Simulation summary

formula, symmetry, method, result
Zr4PdGa, I422, r²SCAN, imaginary part of the dielectric constant due to interband transitions at 0.5 eV 133; imaginary part of the dielectric constant due to interband transitions at 0.75 eV 71; imaginary part of the dielectric constant due to interband transitions at 1 eV 48; imaginary part of the dielectric constant due to interband transitions at 1.25 eV 40; imaginary part of the dielectric constant due to interband transitions at 1.5 eV 29; imaginary part of the dielectric constant due to interband transitions at 2 eV 17
NiIr2Zn, C2/m, r²SCAN, imaginary part of the dielectric constant due to interband transitions at 3 eV 15; imaginary part of the dielectric constant due to interband transitions at 5 eV 6.4
TiTaFe2, P4/mmm, r²SCAN, imaginary part of the dielectric constant due to interband transitions at 0.5 eV 21; imaginary part of the dielectric constant due to interband transitions at 0.75 eV 19; imaginary part of the dielectric constant due to interband transitions at 1 eV 21; imaginary part of the dielectric constant due to interband transitions at 1.25 eV 25; imaginary part of the dielectric constant due to interband transitions at 1.5 eV 27; imaginary part of the dielectric constant due to interband transitions at 2 eV 24
Pt2InSn, Pmmn, r²SCAN, imaginary part of the dielectric constant due to interband transitions at 3 eV 9.9; imaginary part of the dielectric constant due to interband transitions at 5 eV 8.5
Mg5Cu4Ag, P4/mmm, r²SCAN, imaginary part of the dielectric constant due to interband transitions at 0.5 eV 22; imaginary part of the dielectric constant due to interband transitions at 0.75 eV 24; imaginary part of the dielectric constant due to interband transitions at 1 eV 14; imaginary part of the dielectric constant due to interband transitions at 1.25 eV 12; imaginary part of the dielectric constant due to interband transitions at 1.5 eV 15; imaginary part of the dielectric constant due to interband transitions at 2 eV 22
RhIrGe4, C2/c, r²SCAN, imaginary part of the dielectric constant due to interband transitions at 3 eV 11; imaginary part of the dielectric constant due to interband transitions at 5 eV 9.4
Y2Ir5SnSi2, P4/mbm, r²SCAN, imaginary part of the dielectric constant due to interband transitions at 3 eV 12; imaginary part of the dielectric constant due to interband transitions at 5 eV 10
CaPdIn, P-62m, r²SCAN, imaginary part of the dielectric constant due to interband transitions at 0.5 eV 76; imaginary part of the dielectric constant due to interband transitions at 0.75 eV 45; imaginary part of the dielectric constant due to interband transitions at 1 eV 33; imaginary part of the dielectric constant due to interband transitions at 1.25 eV 27; imaginary part of the dielectric constant due to interband transitions at 1.5 eV 19; imaginary part of the dielectric constant due to interband transitions at 2 eV 9.9
Bi4Te5Se, C2/m, r2SCAN+rVV10, imaginary part of the dielectric constant due to interband transitions at 0.5 eV 6.3; imaginary part of the dielectric constant due to interband transitions at 0.75 eV 15; imaginary part of the dielectric constant due to interband transitions at 1 eV 21; imaginary part of the dielectric constant due to interband transitions at 1.25 eV 30; imaginary part of the dielectric constant due to interband transitions at 1.5 eV 28; imaginary part of the dielectric constant due to interband transitions at 2 eV 23
TbRu4P12, Im-3, r²SCAN, imaginary part of the dielectric constant due to interband transitions at 0.5 eV 9.2; imaginary part of the dielectric constant due to interband transitions at 0.75 eV 13; imaginary part of the dielectric constant due to interband transitions at 1 eV 5.3; imaginary part of the dielectric constant due to interband transitions at 1.25 eV 4.9; imaginary part of the dielectric constant due to interband transitions at 1.5 eV 4.3; imaginary part of the dielectric constant due to interband transitions at 2 eV 12
MgIr5Ga4, P4/mmm, r²SCAN, imaginary part of the dielectric constant due to interband transitions at 0.5 eV 29; imaginary part of the dielectric constant due to interband transitions at 0.75 eV 23; imaginary part of the dielectric constant due to interband transitions at 1 eV 21; imaginary part of the dielectric constant due to interband transitions at 1.25 eV 22; imaginary part of the dielectric constant due to interband transitions at 1.5 eV 22; imaginary part of the dielectric constant due to interband transitions at 2 eV 16
Pt2HfGe, Cmcm, r²SCAN, imaginary part of the dielectric constant due to interband transitions at 0.5 eV 16; imaginary part of the dielectric constant due to interband transitions at 0.75 eV 15; imaginary part of the dielectric constant due to interband transitions at 1 eV 13; imaginary part of the dielectric constant due to interband transitions at 1.25 eV 11; imaginary part of the dielectric constant due to interband transitions at 1.5 eV 15; imaginary part of the dielectric constant due to interband transitions at 2 eV 20